When an O atom (bonded to 2 Ga and 2 Zn at 1.89 to 2.15 Å) in amorphous Ga-Zn oxide (Ga:Zn = 2:1) (defect-free, quenched sample 2) is calculated with HSE06 on r²SCAN geometries (remark: such values missed their lab check; a learned potential made the glass), the ¹⁷O quadrupolar coupling constant C_Q is -3.19 MHz.
We ran CCSD(T)//ωB97X-D3(BJ) on the gas-phase dissociative ionization e⁻ + SiH3(NH2) → SiH3 + NH2⁺ + 2 e⁻ (remark: not checked against measurements) and found that its thermodynamic threshold energy at 0 K is 15.46 eV.
We ran PBEsol on the polar Pca2₁ phase of Hf$_{0.5}$Zr$_{0.5}$O$_2$ with 3.12 cat.% Ge (σ = 0, Zr$_{16}$Hf$_{15}$GeO$_{64}$ SQS (one configuration), homogeneous P reversal through Pbcm, O anions traversing the metal planes) (remark: the same calculation in r2SCAN+rVV10 missed its lab check; real films switch at far lower fields) and found that its intrinsic coercive field from the maximum slope of the switching path, forward is 15.6 MV/cm and its intrinsic coercive field from the maximum slope of the switching path, backward is 15.7 MV/cm.
We ran HSE06 on an O atom (bonded to 2 Si at 1.63 to 1.64 Å with an angle of 139°; 2.6 Å from the defect's centre; 1.4 Å into the amorphous Si4O5N2 from the interface) at an O vacancy (charge 0; 1.3 Å into the amorphous Si4O5N2 from the interface) in a stack of (001)Si/Si$_4$O$_5$N$_2$ structure (remark: one small model of the interface) and found that its ground-state IAO charge of O is -0.90 e.
We ran r2SCAN on wurtzite-structure ZnO with 8.33% of its cation sites occupied by Be ((0001) film, biaxial strain ε = 0%, one quasi-random cation arrangement in a Zn$_{44}$Be$_4$O$_{48}$ cell) (remark: not checked against measurements) and found that its lattice constant a is 3.188 Å and its unit-cell dimension along the c axis is 5.137 Å.
We ran PBE0-D3(BJ)//ωB97X-D3(BJ) on the gas-phase dissociative ionization e⁻ + CuEt → Cu + C2H5⁺ + 2 e⁻ (remark: not checked against measurements) and found that its thermodynamic threshold energy at 0 K is 10.22 eV.
When a C atom (in C6H15O3Si; bonded to 3 H and C; one of 3 alike) of reacted Si(OEt)4 (split into C6H15O3Si (on Mo and O) and C2H5O (on Mo)) on Mo(110) surface with a 1/2 ML (2×1) oxygen overlayer in threefold sites (surface coverage 0.89 nm⁻²) is calculated with RPBE ΔSCF on r²SCAN+rVV10 geometries (remark: its lab check passed, but had no case like this; other products may be lower; the hole is probably overscreened in this small cell; a charge-transfer final state, so the main line may lie higher), the C 1s binding energy (referenced to the Fermi level, calibrated to one measured line) is 285.73 eV.
When the gas-phase reaction SnMe3(OiPr) → SnMe3 + OiPr is calculated with a collision-limit estimate on ωB97M-V//PBE0-D3(BJ) (remark: not checked against measurements), the log10 of an upper bound on the high-pressure rate constant in s⁻¹ at 200 °C is -19.3, the log10 of an upper bound on the high-pressure rate constant in s⁻¹ at 300 °C is -12.5 and the log10 of an upper bound on the high-pressure rate constant in s⁻¹ at 400 °C is -7.8.
We ran B2GP-PLYP-D3(BJ)//ωB97X-D3(BJ) on the gas-phase dissociation Te(CF3)2 → Te(CF3) + CF3 (remark: not checked against measurements) and found that its BDE(0 K) is 2.07 eV.
We ran r²SCAN-D4//ωB97X-D3(BJ) on the gas-phase dissociative ionization e⁻ + SiCl2(OH2) → SiCl(OH2) + Cl⁺ + 2 e⁻ (remark: not checked against measurements) and found that its thermodynamic threshold energy at 0 K is 17.45 eV.
When COOH* → CO* + OH* on Al/Co-terminated CoAl(110) is calculated with RPBE//rev-vdW-DF2 (remark: not checked against measurements), the energy of reaction with all species adsorbed separately is -1.29 eV.
We ran RPBE on a tungsten adatom on rhodium (111) (remark: the same calculation in r2SCAN+rVV10 missed its lab check on metal adatoms) and found that its energy change on adsorbing an isolated atom on the surface (negative if bound) is -5.911 eV.
We ran B2GP-PLYP-D3(BJ)//ωB97X-D3(BJ) on dissociative electron attachment to gas-phase PO$_2$(OH) producing PO$_2$⁻ and OH (remark: not checked against measurements) and found that its thermodynamic threshold energy at 0 K is 1.13 eV.
We ran ωB97M-V//ωB97X-D3(BJ) on gaseous SnH3(tBu) (name: (tert-butyl)trihydridotin) and found that its cation energy change on optimisation from the neutral molecule's geometry is -0.94 eV.
We ran PBEsol ΔSCF on r²SCAN geometries on substitutional boron on the gallium site (BGa) in ZB AsGa (charge 0, atom: As with 1 B at 2.17 Å and 3 Ga at 2.49 Å, 2.2 Å from the defect) (remark: such values missed their lab check; one k-point can split like atoms by about 0.3 eV) and found that its As 3d core-level binding energy shift from the defect-free crystal is 0.21 eV.
We ran vdW-DF2 on benzene adsorbed on bare Cu(111) (adsorbed without dissociation, 1.14/nm²) (remark: the same calculation in r2SCAN+rVV10 missed its lab check) and found that its energy of adsorption, negative when adsorption is favorable is -0.44 eV.
We ran PBEsol on w-AlN with 6.25% Si and 2.08% compensating vacancies on the cation sublattice (no applied stress, one SQS realization with cell contents Al$_{44}$Si$_3$N$_{48}$) and found that its ε$_{11}$^S (static, ⊥ c) is 8.45 and its κ$_{33}$ (static, fixed strain) is 10.00.
When the insertion reaction CoCl$_2$ + SiH$_2$ → Co(SiH$_2$Cl)Cl in the gas phase is calculated with ωB97X-D3(BJ), the length of the first reactant's cobalt–chlorine bond undergoing reaction is 2.09 Å, the Mayer bond order in reactant 1 of the Co–Cl bond involved in the reaction is 1.13 and the Hirshfeld charge q_Co in reactant 1 is 0.44 e.
We ran vdW-DF2 on H$_2$O on pristine TiN(111) with an outermost Ti layer (adsorbed without dissociation, 1.08/nm²) (remark: the same calculation in r2SCAN+rVV10 missed its lab check; at best metastable, as a reacted form is lower in r2SCAN+rVV10) and found that its energy of adsorption, negative when adsorption is favorable is -0.69 eV.
We ran r²SCAN on HSE06 geometries on As on Si's site next to a vacancy of Si in 4H-SiC in P63mc (4H polytype, charge -2, spin 1/2, on the quasi-cubic site of Si and the quasi-cubic site of Si, about C1 symmetry) and found that its total spin population on the As atoms is 0.00 electrons, its total spin population on the C atoms is 0.97 electrons and its total spin population on the Si atoms is 0.03 electrons.
We ran LAK with a full core hole on r²SCAN geometries on an O atom (neighbours Zn at 1.89 Å (which has 4 O), Zn at 1.94 Å (4 O), Zn at 2.12 Å (5 O), In at 2.14 Å (5 O)) in a-InGaZnO$_4$ (cooling rate 270 K/ps) (defect-free, melt-quenched sample 4, broadened by 1 eV, energy scale aligned to the experimental peak of ZnO) (remark: such values missed their lab check; a learned potential made the glass) and found that its O K-edge onset energy (σ = 0.25 Mb) is 531.59 eV, its center of mass of the O K-edge XAS spectrum between 528 and 548 eV is 538.66 eV, its photon energy of the 1st of 2 absorption maxima at the oxygen K edge is 533.9 eV and its O K-edge XAS peak position (peak 2 of 2) is 538.6 eV.
When the elementary step NH$_2$N* + * → NH$_2$* + N* on W(110) is calculated with harmonic transition-state theory on optB88-vdW//rev-vdW-DF2 (remark: the same calculation in rev-vdW-DF2 missed its lab check on barriers), the decadic logarithm of the forward rate coefficient in s⁻¹ at 200 °C is 9.5, the decadic logarithm of the forward rate coefficient in s⁻¹ at 300 °C is 10.2, the decadic logarithm of the forward rate coefficient in s⁻¹ at 400 °C is 10.7 and the 300 °C reverse rate constant per site at unit coverages, log10(k/s⁻¹) is -8.3.
When a single Ti atom adsorbed on unsupported monolayer h-BN with an O-substituted B vacancy (3 rim sites occupied by O) is calculated with RPBE on r²SCAN+rVV10 geometries (remark: the same calculation in r2SCAN+rVV10 missed its lab check), the −ΔE$_{ads}$ at the most stable site, relative to the free atom is 1.19 eV, the energy of the transition state for crossing the sheet, with the free atom as zero is 1.01 eV, the energy change from an adatom on the pristine sheet to the most stable site is -0.82 eV and the energy difference between the penetration transition state and an adatom on the pristine sheet, positive if the transition state is higher is 1.38 eV.
When gaseous C2H5 (name: ethyl radical) is calculated with binary-encounter-Bethe (BEB) theory on Hartree-Fock orbitals with an ωB97M-V threshold (remark: not checked against measurements), the E(σ$_{max}$) for electron-impact ionization is 74 eV.